Calculated properties

MoSi2-type FeAl$_2$ (space group I4/mmm, tetragonal), double counting: fixed, kelvin: 600, wavelength: 633 by r2SCAN+DMFT at 600 K with a fixed double counting → theoretical paramagnetic-state gap in the dynamical mean-field theory calculation of optical properties 0.0 eV
Al2VO5 (space group Cmcm), double counting: following, kelvin: 600, wavelength: 633 by PBEsol+DMFT at 600 K with a U on the anions → theoretical paramagnetic-state gap in the dynamical mean-field theory calculation of optical properties 0.5 eV, R(633 nm) from DMFT 9 %, α$_{DMFT}$(λ = 633 nm) 0.7 per μm, photon energy at which an insulator's DMFT absorption coefficient reaches 5 μm⁻¹ 3.8 eV, solar-weighted absorptance of the 200-nm-thick insulator film from dynamical mean-field theory 14 %